{"formula": "C20H22CdN8O6", "sg": "P-1", "xc": "r2SCAN+rVV10", "mean Bader charge on cadmium atoms [e]": 1.39, "mean Bader charge on carbon atoms [e]": 0.45, "mean Bader charge on oxygen atoms [e]": -0.76, "mean Bader charge on nitrogen atoms [e]": -0.95, "mean Bader charge on hydrogen atoms [e]": 0.08}
{"formula": "ZrCrAl", "sg": "Imma", "xc": "DFT (r2SCAN)", "mean Bader charge on zirconium atoms [e]": 1.07, "mean Bader charge on chromium atoms [e]": -0.57, "mean Bader charge on aluminum atoms [e]": -0.49}
{"formula": "RuAuZn2", "sg": "P4/mmm", "xc": "DFT (r2SCAN)", "mean Bader charge on ruthenium atoms [e]": -0.37, "mean Bader charge on gold atoms [e]": -0.56, "mean Bader charge on zinc atoms [e]": 0.47}
{"formula": "RaGa2Te4", "sg": "I422", "xc": "r2SCAN+rVV10", "mean Bader charge on radium atoms [e]": 1.48, "mean Bader charge on gallium atoms [e]": 0.71, "mean Bader charge on tellurium atoms [e]": -0.73}
{"formula": "NiPtZn", "sg": "C2/m", "xc": "DFT (r2SCAN)", "mean Bader charge on nickel atoms [e]": 0.19, "mean Bader charge on platinum atoms [e]": -0.74, "mean Bader charge on zinc atoms [e]": 0.55}
{"formula": "V2OF7", "sg": "Cm", "xc": "r2SCAN+U+rVV10", "mean Bader charge on vanadium atoms [e]": 2.41, "mean Bader charge on oxygen atoms [e]": -0.66, "mean Bader charge on fluorine atoms [e]": -0.59}
{"formula": "CaMgZn2Ga2", "sg": "P-3m1", "xc": "DFT (r2SCAN)", "mean Bader charge on calcium atoms [e]": 1.37, "mean Bader charge on magnesium atoms [e]": 1.58, "mean Bader charge on zinc atoms [e]": -0.61, "mean Bader charge on gallium atoms [e]": -0.86}
{"formula": "CrFeRh4Ga2", "sg": "P4/mmm", "xc": "DFT (r2SCAN)", "mean Bader charge on chromium atoms [e]": 0.96, "mean Bader charge on iron atoms [e]": 0.76, "mean Bader charge on rhodium atoms [e]": -0.70, "mean Bader charge on gallium atoms [e]": 0.54}
{"formula": "Ru2Te3Se", "sg": "Pm", "xc": "r2SCAN+rVV10", "mean Bader charge on ruthenium atoms [e]": 0.08, "mean Bader charge on tellurium atoms [e]": 0.06, "mean Bader charge on selenium atoms [e]": -0.34}
{"formula": "β-SbO2", "sg": "C2/c", "xc": "DFT (r2SCAN)", "mean Bader charge on antimony atoms [e]": 2.59, "mean Bader charge on oxygen atoms [e]": -1.29}
{"formula": "K2US3", "sg": "C2/m", "xc": "r2SCAN+rVV10", "mean Bader charge on potassium atoms [e]": 0.80, "mean Bader charge on uranium atoms [e]": 2.11, "mean Bader charge on sulfur atoms [e]": -1.24}
{"formula": "Rb5PtO2Se", "sg": "P4/mmm", "xc": "r2SCAN+rVV10", "mean Bader charge on rubidium atoms [e]": 0.79, "mean Bader charge on platinum atoms [e]": -0.05, "mean Bader charge on oxygen atoms [e]": -1.18, "mean Bader charge on selenium atoms [e]": -1.52}
{"formula": "SrHfO3", "sg": "Imma", "xc": "DFT (r2SCAN)", "mean Bader charge on strontium atoms [e]": 1.62, "mean Bader charge on hafnium atoms [e]": 2.68, "mean Bader charge on oxygen atoms [e]": -1.44}
{"formula": "Cu2RhGe", "sg": "Fmmm", "xc": "DFT (r2SCAN)", "mean Bader charge on copper atoms [e]": 0.11, "mean Bader charge on rhodium atoms [e]": -0.45, "mean Bader charge on germanium atoms [e]": 0.23}
{"formula": "NaU3O8", "sg": "P-62m", "xc": "r2SCAN+U", "mean Bader charge on sodium atoms [e]": 0.87, "mean Bader charge on uranium atoms [e]": 2.89, "mean Bader charge on oxygen atoms [e]": -1.19}
{"formula": "ScNi6As4", "sg": "P-6m2", "xc": "DFT (r2SCAN)", "mean Bader charge on scandium atoms [e]": 1.60, "mean Bader charge on nickel atoms [e]": 0.08, "mean Bader charge on arsenic atoms [e]": -0.51}